Calculated properties

At the ωB97M-V/SMD//B3LYP-D4 level, the transformation of CH3C(O)OOH plus SiHF2(GeH3) into CH3COOH plus SiF2(OH)(GeH3) under aqueous conditions (undissociated molecules at 1 mol/L in pure water, no explicit solvent) (remark: checked against only a few measurements) shows a ΔG of reaction (25 °C) of -455.9 kJ/mol and an E_el(products) − E_el(reactants) of -464.6 kJ/mol. At the DLPNO-CCSD(T)/CBS//B3LYP-D4 plus ωB97M-V/SMD solvation level, the aqueous reaction H3PO4 + [B(OH)3(OSiH3)]⁻ → [P(O)(OH)2(OB(OH)3)]⁻ + SiH3(OH) (undissociated molecules at 1 mol/L in pure water, no explicit solvent) (remark: checked against only a few measurements) shows a ΔG of reaction (25 °C) of -43.7 kJ/mol. According to PBE0-D3(BJ)/SMD//B3LYP-D4, the aqueous reaction HF + SiF(OH)2(NHSiH3) → SiH3(NH2) + SiF2(OH)2 (undissociated molecules at 1 mol/L in pure water, no explicit solvent) (remark: checked against only a few measurements; the continuum hydrates HF too weakly) has a ΔG of reaction (25 °C) of -61.2 kJ/mol. At the ωB97M-V/C-PCM//B3LYP-D4 level, the transformation of H2O2 plus SiH(SiH3)3 into SiH(OOH)(SiH3)2 plus SiH4 under aqueous conditions (undissociated molecules at 1 mol/L in pure water, no explicit solvent) (remark: checked against only a few measurements) shows a ΔG of reaction (25 °C) of -50.5 kJ/mol. According to PBE0-D3(BJ)/SMD//B3LYP-D4, the aqueous reaction H2O + [In(OH)3(NH2)]⁻ → NH3 + [In(OH)4]⁻ (undissociated molecules at 1 mol/L in pure water, no explicit solvent) (remark: checked against only a few measurements) has a ΔG of reaction (25 °C) of -44.9 kJ/mol. According to ωB97M-V/C-PCM//B3LYP-D4, the aqueous reaction H3PO4 + H6N2O2Si2 (SMILES O[Si]1(O)N[SiH2]N1) → Si(OH)2(NHSiH2NH2)(OP(O)(OH)2) (undissociated molecules at 1 mol/L in pure water, no explicit solvent) (remark: checked against only a few measurements) has a ΔG of reaction (25 °C) of -112.8 kJ/mol. According to DLPNO-CCSD(T)/CBS//B3LYP-D4 plus ωB97M-V/SMD solvation, the transformation of HF plus SiH(OH)(SiH3)2 into SiHF(SiH3)2 plus H2O under aqueous conditions (undissociated molecules at 1 mol/L in pure water, no explicit solvent) (remark: checked against only a few measurements; the continuum hydrates HF too weakly) has a ΔG of reaction (25 °C) of -31.5 kJ/mol. At the LC-ωPBE-D3(BJ)/SMD//B3LYP-D4 level, the aqueous reaction H2O + H16OSi10 (SMILES O[Si]12[SiH2][SiH]3[SiH2][SiH]([SiH2][SiH]([SiH2]3)[SiH2]1)[SiH2]2) → H18O2Si10 (SMILES O[Si]1(O)[SiH2][SiH]2[SiH2][SiH]([SiH3])[SiH2][SiH]([SiH2]2)[SiH2]1) (undissociated molecules at 1 mol/L in pure water, no explicit solvent) (remark: checked against only a few measurements) shows a ΔG of reaction (25 °C) of -41.7 kJ/mol. At the r2SCAN-D4/SMD//B3LYP-D4 level, the transformation of CH3C(O)OOH plus Ge(SiH3)(OSiH3)3 into CH3COOH plus Ge(OSiH3)4 under aqueous conditions (undissociated molecules at 1 mol/L in pure water, no explicit solvent) (remark: checked against only a few measurements) shows a ΔG of reaction (25 °C) of -419.9 kJ/mol. According to ωB97M-V/SMD//B3LYP-D4, the transformation of HF plus Si(OH)3(SnH3) into SiF(OH)3 plus SnH4 under aqueous conditions (undissociated molecules at 1 mol/L in pure water, no explicit solvent) (remark: checked against only a few measurements; the continuum hydrates HF too weakly) has a ΔG of reaction (25 °C) of -141.9 kJ/mol and an E_el(products) − E_el(reactants) of -131.6 kJ/mol. According to ωB97M-V/SMD//B3LYP-D4, the reaction between Si(CH3)(OSiH3)3 and H3PO4 in aqueous solution giving Si(CH3)(OSiH3)2(OP(O)(OH)2) and SiH3(OH) (undissociated molecules at 1 mol/L in pure water, no explicit solvent) (remark: checked against only a few measurements) has a ΔG of reaction (25 °C) of 7.2 kJ/mol and an E_el(products) − E_el(reactants) of -2.3 kJ/mol. At the ωB97M-V/SMD//B3LYP-D4 level, the transformation of H2O2 plus SiH2(SiH3)2 into SiH2(OOH)(SiH3) plus SiH4 under aqueous conditions (undissociated molecules at 1 mol/L in pure water, no explicit solvent) (remark: checked against only a few measurements) shows a ΔG of reaction (25 °C) of -56.4 kJ/mol and an E_el(products) − E_el(reactants) of -52.4 kJ/mol. At the ωB97M-V/C-PCM//B3LYP-D4 level, the transformation of HF plus GeH(GeH3)2(SiH3) into GeF(GeH3)2(SiH3) plus H2 under aqueous conditions (undissociated molecules at 1 mol/L in pure water, no explicit solvent) (remark: checked against only a few measurements) shows a ΔG of reaction (25 °C) of -19.5 kJ/mol. At the PBE0-D3(BJ)/SMD//B3LYP-D4 level, the aqueous reaction Si(OH)2(OSiH3)(CH(CH3)2) + HF → SiF(OH)2(CH(CH3)2) + SiH3(OH) (undissociated molecules at 1 mol/L in pure water, no explicit solvent) (remark: checked against only a few measurements; the continuum hydrates HF too weakly) shows a ΔG of reaction (25 °C) of -29.5 kJ/mol. According to PBE0-D3(BJ)/SMD//B3LYP-D4, the transformation of H2O plus Ge(OH)3(SiH3) into Ge(OH)4 plus SiH4 under aqueous conditions (undissociated molecules at 1 mol/L in pure water, no explicit solvent) (remark: checked against only a few measurements) has a ΔG of reaction (25 °C) of -18.5 kJ/mol. At the ωB97M-V/C-PCM//B3LYP-D4 level, the aqueous reaction CH3C(O)OOH + GeH(SiH3)3 → CH3COOH + GeH(SiH3)2(OSiH3) (undissociated molecules at 1 mol/L in pure water, no explicit solvent) (remark: checked against only a few measurements) shows a ΔG of reaction (25 °C) of -410.8 kJ/mol. According to r2SCAN-D4/SMD//B3LYP-D4, the aqueous-phase reaction between H3PO4 and Ge(OH)4 giving P(O)(OH)2(OGe(OH)3) and H2O (undissociated molecules at 1 mol/L in pure water, no explicit solvent) (remark: checked against only a few measurements) has a ΔG of reaction (25 °C) of 7.5 kJ/mol. According to LC-ωPBE-D3(BJ)/SMD//B3LYP-D4, the transformation of H3PO4 plus GeF3(OSiH3) into P(O)(OH)2(OGeF3) plus SiH3(OH) under aqueous conditions (undissociated molecules at 1 mol/L in pure water, no explicit solvent) (remark: checked against only a few measurements) has a ΔG of reaction (25 °C) of 20.0 kJ/mol. At the LC-ωPBE-D3(BJ)/SMD//B3LYP-D4 level, the transformation of Si(OCH3)(OSiH3)3 plus HF into SiF(OCH3)(OSiH3)2 plus SiH3(OH) under aqueous conditions (undissociated molecules at 1 mol/L in pure water, no explicit solvent) (remark: checked against only a few measurements; the continuum hydrates HF too weakly) shows a ΔG of reaction (25 °C) of -23.4 kJ/mol. At the DLPNO-CCSD(T)/CBS//B3LYP-D4 plus ωB97M-V/SMD solvation level, the aqueous reaction CH3C(O)OOH + H10OSi5 (SMILES O[SiH]1[SiH2][SiH2][SiH2][SiH2]1) → CH3COOH + H10O2Si5 (SMILES O[SiH]1O[SiH2][SiH2][SiH2][SiH2]1) (undissociated molecules at 1 mol/L in pure water, no explicit solvent) (remark: checked against only a few measurements) shows a ΔG of reaction (25 °C) of -532.8 kJ/mol. At the DLPNO-CCSD(T)/CBS//B3LYP-D4 plus ωB97M-V/SMD solvation level, the transformation of HF plus Si(NH2)3(NHSiH3) into SiH3(NH2) plus SiF(NH2)3 under aqueous conditions (undissociated molecules at 1 mol/L in pure water, no explicit solvent) (remark: checked against only a few measurements; the continuum hydrates HF too weakly) shows a ΔG of reaction (25 °C) of -83.0 kJ/mol. At the DLPNO-CCSD(T)/CBS//B3LYP-D4 plus ωB97M-V/SMD solvation level, the aqueous transformation of the reactants H2O and In(OH)2(NHIn(OH)2(H2O))(H2O) into the products In(OH)2(NH2)(H2O) and In(OH)3(H2O) (undissociated molecules at 1 mol/L in pure water, no explicit solvent) (remark: checked against only a few measurements) shows a ΔG of reaction (25 °C) of -7.6 kJ/mol. At the DLPNO-CCSD(T)/CBS//B3LYP-D4 plus ωB97M-V/SMD solvation level, the transformation of SiH3F plus H2O into SiH2F(OH) plus H2 under aqueous conditions (undissociated molecules at 1 mol/L in pure water, no explicit solvent) (remark: checked against only a few measurements) shows a ΔG of reaction (25 °C) of -84.7 kJ/mol. According to DLPNO-CCSD(T)/CBS//B3LYP-D4 plus ωB97M-V/SMD solvation, the transformation of HF plus SiH(OH)(SiH3)2 into SiHF(OH)(SiH3) plus SiH4 under aqueous conditions (undissociated molecules at 1 mol/L in pure water, no explicit solvent) (remark: checked against only a few measurements; the continuum hydrates HF too weakly) has a ΔG of reaction (25 °C) of -138.5 kJ/mol. According to DLPNO-CCSD(T)/CBS//B3LYP-D4 plus ωB97M-V/SMD solvation, the transformation of CH3C(O)OOH plus GeH2(GeH3)2 into CH3COOH plus GeH(OH)(GeH3)2 under aqueous conditions (undissociated molecules at 1 mol/L in pure water, no explicit solvent) (remark: checked against only a few measurements) has a ΔG of reaction (25 °C) of -361.4 kJ/mol. At the ωB97M-V/SMD//B3LYP-D4 level, the transformation of HCl plus Zr(OH)3(NHZrF3) into ZrF3Cl plus Zr(OH)3(NH2) under aqueous conditions (undissociated molecules at 1 mol/L in pure water, no explicit solvent) (remark: checked against only a few measurements) shows a ΔG of reaction (25 °C) of -75.7 kJ/mol and an E_el(products) − E_el(reactants) of -88.8 kJ/mol. At the ωB97M-V/C-PCM//B3LYP-D4 level, the transformation of HF plus Si(SiH3)3(SiH2OH) into SiH2F(OH) plus SiH(SiH3)3 under aqueous conditions (undissociated molecules at 1 mol/L in pure water, no explicit solvent) (remark: checked against only a few measurements) shows a ΔG of reaction (25 °C) of -139.7 kJ/mol. According to DLPNO-CCSD(T)/CBS//B3LYP-D4 plus ωB97M-V/SMD solvation, the reaction between CH3COOH and Ge(OH)3(OSiH3) in aqueous solution giving Ge(OH)3(OC(O)(CH3)) and SiH3(OH) (undissociated molecules at 1 mol/L in pure water, no explicit solvent) (remark: checked against only a few measurements) has a ΔG of reaction (25 °C) of 14.3 kJ/mol. According to ωB97M-V/SMD//B3LYP-D4, the aqueous reaction H13FSi9 (SMILES F[Si]12[SiH2][SiH]3[SiH2][SiH]([SiH2][SiH]1[SiH2]3)[SiH2]2) + H2O2 → H13FOSi9 (SMILES F[Si]12O[SiH]3[SiH2][SiH]([SiH2][SiH]([SiH2]3)[SiH2]1)[SiH2]2) + H2O (undissociated molecules at 1 mol/L in pure water, no explicit solvent) (remark: checked against only a few measurements) has a ΔG of reaction (25 °C) of -506.6 kJ/mol and an E_el(products) − E_el(reactants) of -523.1 kJ/mol. At the PBE0-D3(BJ)/SMD//B3LYP-D4 level, [SiH2(OH)(BH3)]⁻ + H2O2 → [SiH2(OH)(OBH3)]⁻ + H2O (in water) (undissociated molecules at 1 mol/L in pure water, no explicit solvent) (remark: checked against only a few measurements) shows a ΔG of reaction (25 °C) of -457.5 kJ/mol. At the LC-ωPBE-D3(BJ)/SMD//B3LYP-D4 level, the transformation of Cl2 plus Ga(OH)2(PH2)(H2O) into PH2Cl plus GaCl(OH)2(H2O) under aqueous conditions (undissociated molecules at 1 mol/L in pure water, no explicit solvent) (remark: checked against only a few measurements) shows a ΔG of reaction (25 °C) of -271.1 kJ/mol. According to PBE0-D3(BJ)/SMD//B3LYP-D4, the aqueous reaction Si(OH)3(C≡CH) + HF → C2H2 + SiF(OH)3 (undissociated molecules at 1 mol/L in pure water, no explicit solvent) (remark: checked against only a few measurements; the continuum hydrates HF too weakly) has a ΔG of reaction (25 °C) of -93.7 kJ/mol.